Computed values

When TaAlSn (Imma) is calculated with PET-OMat-S (machine-learned potential), the Hill shear modulus is 43.31 GPa, the VRH Young's modulus is 112.5 GPa, the highest zone-center phonon frequency of the computed cell is 302.8 cm⁻¹, the Hill-averaged Poisson ratio is 0.298, the polycrystalline P-wave velocity is 4.388 km/s and the aggregate shear-wave velocity V_S is 2.352 km/s.